DFT results

* Cs2S3 (Cmc21): PBEsol orientationally averaged effective hole mass (harmonic average) 3.031 m0